Calculated properties

When Zr₄BS₃ [Cmmm] is calculated with r2SCAN, the absorption of a small sphere in water (400 to 700 nm) is 22 μm²/μm³ and the absorption of a small sphere in water (700 to 1350 nm) is 5.4 μm²/μm³.